DFT results

ScTiZr6Cu4 (I4mm, No. 107) (under biaxial strain of -1.2% in the (001) plane) was studied in SevenNet-l3i5 (machine-learned potential), where its energy relative to the unstrained structure equals 1.302 meV atom⁻¹ and its mean in-plane stress (negative in compression) equals -0.929 GPa.
YC8 (P6/mmm) was studied in PBEsol, where its cell volume per atom equals 10.2 Å^3/atom.
lanthanum oxyfluoride (P4/nmm, No. 129) was studied in MACE-MPA-0 (machine-learned potential), where its wavenumber of the lowest-lying optical phonon at the Brillouin zone centre (negative if imaginary) equals 75.60 cm⁻¹.
Within HSE06, MgHg2Zn3S6 (P3m1, No. 156) (at p = 2 GPa) is found to have a volume strain ε_V of -2.858 %.
Within HSE06, TaNi (P4/mmm) is found to have a wavenumber of the lowest-lying optical phonon at the Brillouin zone centre (negative if imaginary) of 168.8 cm⁻¹.
KMgAgTe2 (I-4m2, No. 119) was studied in LDA, where its directional harmonic mean hole mass ⟨1/m_h*⟩⁻¹ equals 0.684 m_e.
Within HSE06, PbZn3Se3Te (P3m1, No. 156) (cell parameters taken from CdZn3Se3Te) is found to have a theoretical bandgap of 1.35 eV.
Within PBEsol+DMFT, CrAl2ScN (P4/mmm) (on the lattice of CrFe2ScN) is found to have a largest long-lived d-shell local moment in the paramagnetic state of 0.423 μ_B, a largest instantaneous d-electron local moment of 1.955 μ_B and a quasiparticle mass enhancement 1/Z of 1.200.
Within BEEF-vdW, W2NbRu2Cu (P4mm, No. 99) is found to have a cell volume per atom of 15.2 Å^3/atom.
In3Al2P3N2 (R3m, No. 160) was studied in PBEsol (remark: without LO-TO splitting), where its ω_max(Γ) equals 674 cm⁻¹.
Within HSE12, TiSn3Te8 (P2/m, No. 10) is found to have a theoretical bandgap of 0.00 eV.
Within LDA, BaYS2F (P4/mmm) is found to have a heat of formation of -2.82 eV/atom.
BaMoF6 (R-3m, No. 166) was studied in PBEsol (remark: without LO-TO splitting), where its ω_max(Γ) equals 607 cm⁻¹.
Hf2N2S (Immm, No. 71) was studied in PBEsol, where its heat of formation equals -1.85 eV/atom.
Within PET-OMAD-S (machine-learned potential), ScZr3O (Pm-3m, No. 221) is found to have a bulk modulus B_0 of 118 GPa.
Within optB86b-vdW, CuAl5 (C2/m, No. 12) is found to have a mean density of states in a window of roughly ±0.2 eV centred on E_F of 0.394 states/eV per atom.